According to DFT-LDA, trigonal SnMg2S2Te (No. 156) has an orientationally averaged effective hole mass (harmonic average) of 0.436 mₑ.

At the r2SCAN+rVV10 level, triclinic C4H12I4N2 (No. 2) (under 3 GPa pressure) shows an orientationally averaged effective hole mass (harmonic average) of 1.187 mₑ.

According to r2SCAN meta-GGA, trigonal Zn2CdPbSe4 (No. 156) has an orientationally averaged effective hole mass (harmonic average) of 0.679 mₑ.

At the r2SCAN meta-GGA level, orthorhombic Bi2Na2O2SSe (No. 35) (atomic ordering with Cmm2 symmetry) shows an orientationally averaged effective hole mass (harmonic average) of 0.934 mₑ and an E − E(P4mm ordering) of 1.386 meV atom⁻¹.

At the rev-vdW-DF2 level, monoclinic arsenic monosulfide (AsS) (No. 15) shows an orientationally averaged effective hole mass (harmonic average) of 0.688 mₑ.

According to HSE06 hybrid DFT, cubic tungsten trioxide (WO3) (No. 221) (under 5 GPa pressure) (remark: doubtful) has an orientationally averaged effective hole mass (harmonic average) of 1.559 mₑ.

At the r2SCAN meta-GGA level, trigonal AlSc4YN6 (No. 156) shows an orientationally averaged effective hole mass (harmonic average) of 0.411 mₑ, a Voigt–Reuss–Hill shear modulus of 144.8 GPa, an E_Hill of 353.0 GPa, an elastic constant C11 of 407.1 GPa and an elastic constant C12 of 122.0 GPa.

At the MS-B86bl level, NaAg2AlCl6 (Fm-3m) (remark: doubtful) shows an orientationally averaged effective hole mass (harmonic average) of 1.772 mₑ.

According to rev-vdW-DF2, skippenite (Bi2Se2Te) (No. 166) (+1.5% isotropic strain within the (11-20) plane) has an orientationally averaged effective hole mass (harmonic average) of 0.228 mₑ, a strain energy per atom of 2.685 meV atom⁻¹ and an average in-plane stress (tensile positive) of 0.914 GPa.

At the rev-vdW-DF2 level, rhombohedral titanium nitride bromide (TiNBr) (No. 166) (-0.75% isotropic strain within the (0001) plane) shows an orientationally averaged effective hole mass (harmonic average) of 0.940 mₑ, a strain energy per atom of 1.374 meV atom⁻¹ and an average in-plane stress (tensile positive) of -1.752 GPa.

At the rev-vdW-DF2 level, bismuthinite (Bi2S3) (Pnma) shows an orientationally averaged effective hole mass (harmonic average) of 1.649 mₑ.

At the TASK level, rhombohedral Cd3MgS2Se2 (No. 160) shows an orientationally averaged effective hole mass (harmonic average) of 0.516 mₑ.

At the TASK level, wurtzite zinc telluride (No. 186) (-1.6% isotropic strain within the (10-10) plane) shows an orientationally averaged effective hole mass (harmonic average) of 0.353 mₑ. When unstrained ZnTe (F-43m) is measured, the hole mass is 0.65 m_e (298 K).

According to mTASK, hexagonal MoW2Se6 (No. 187) (under 2 GPa pressure) has an orientationally averaged effective hole mass (harmonic average) of 0.802 mₑ.

According to AM05, hafnon (hafnium silicate) (uniaxially strained by -0.5% along [001]) has an orientationally averaged effective hole mass (harmonic average) of 2.219 mₑ, a strain energy per atom of 0.370 meV atom⁻¹ and a stress along the uniaxial loading direction (positive for tension) of -2.019 GPa.

At the r2SCAN meta-GGA level, rhombohedral Cd3PbTe4 (No. 160) shows an orientationally averaged effective hole mass (harmonic average) of 0.604 mₑ.

According to GLLB-SC, orthorhombic mercuric fluoride (HgF2) (No. 62) (remark: doubtful) has an orientationally averaged effective hole mass (harmonic average) of 2.616 mₑ.

According to r2SCAN+rVV10, C10H10Br2N2Pd (C2/m) (remark: doubtful) has an orientationally averaged effective hole mass (harmonic average) of 4.346 mₑ.

At the TASK level, rhombohedral BiCa2I (No. 166) (constrained to the Sr2BiI lattice) shows an orientationally averaged effective hole mass (harmonic average) of 0.616 mₑ.

At the DFT (PBEsol) level, orthorhombic KCO2H (No. 63) (under biaxial strain of +2% in the (100) plane, other dimensions fixed) shows an orientationally averaged effective hole mass (harmonic average) of 2.338 mₑ, a median photon energy hν for optical transitions of 11.70 eV, a strain energy per atom of 0.863 meV atom⁻¹ and an average in-plane stress (tensile positive) of 0.789 GPa.

At the PBEsol+D3(BJ) level, C14H8N2 (P21) (remark: doubtful: this method may have relaxed the cell to another structure than the given one) shows an orientationally averaged effective hole mass (harmonic average) of 3.055 mₑ.

At the WC level, SrCuSeF (P4/nmm) shows an orientationally averaged effective hole mass (harmonic average) of 0.609 mₑ.

At the DFT (PBEsol) level, monoclinic BaGe3Te4 (No. 6) (+0.75% isotropic strain within the (100) plane) (remark: doubtful) shows an orientationally averaged effective hole mass (harmonic average) of 0.201 mₑ.

At the mBJ level, chalcopyrite copper aluminum disulfide (No. 122) shows an orientationally averaged effective hole mass (harmonic average) of 1.617 mₑ. Experimentally, it has a hole mass of 1.1 m_e (single crystal, heavy holes, topmost valence band V1, from exciton translation mass 1.0-1.3, exciton reflectivity analysis).

According to SCAN+rVV10, monoclinic GaAlSc2N4 (No. 6) (under 10 GPa pressure) has an orientationally averaged effective hole mass (harmonic average) of 0.436 mₑ.

At the r2SCAN meta-GGA level, cubic IrCo3Ti4Sb4 (No. 215) shows an orientationally averaged effective hole mass (harmonic average) of 0.664 mₑ and a median photon energy hν for optical transitions of 3.099 eV.

At the r2SCAN+D3(BJ) level, orthorhombic CH4N2O (No. 62) shows an orientationally averaged effective hole mass (harmonic average) of 2.912 mₑ.

According to DFT (PBEsol), monoclinic Nb13LiO33 (No. 12) (strained +1.5% in shear between [100] and [010]) (remark: doubtful: the cells may differ in a second way, such as a distortion that only some of them made, so their differences needn't come from the stated change) has an orientationally averaged effective hole mass (harmonic average) of 7.838 mₑ and a strain energy per atom of 0.129 meV atom⁻¹.

At the r2SCAN+rVV10 level, cubic YbNaCs2I6 (No. 225) (remark: doubtful) shows an orientationally averaged effective hole mass (harmonic average) of 0.943 mₑ.

At the vdW-DF-C09 level, monoclinic thiourea (CH4N2S) (No. 14) (under 8 GPa pressure) (remark: doubtful) shows an orientationally averaged effective hole mass (harmonic average) of 1.540 mₑ.

According to DFT (PBEsol), orthorhombic B4BiAsSb2 (No. 38) has an orientationally averaged effective hole mass (harmonic average) of 0.195 mₑ.

At the r2SCAN+SOC level, tetragonal MgRb2Cl2Br2 (No. 139) (remark: doubtful) shows an orientationally averaged effective hole mass (harmonic average) of 1.429 mₑ.